Within r²SCAN, an Ir atom dissolved interstitially in amorphous Zn$_{2}$SiO$_{4}$ (in the +3 charge state, mean over the most stable site of each cell) (remark: a learned potential made the glass) is found to have a Bader charge on the Ir atom of 1.33 e and a total spin moment M$_{tot}$ of 1 μ_B.

Within r²SCAN, an Ir atom dissolved interstitially in amorphous Ta$_{2}$O$_{5}$ (in the -1 charge state, mean over the most stable site of each cell) (remark: a learned potential made the glass) is found to have a Bader charge on the Ir atom of -0.10 e and a total spin moment M$_{tot}$ of 0.0 μ_B.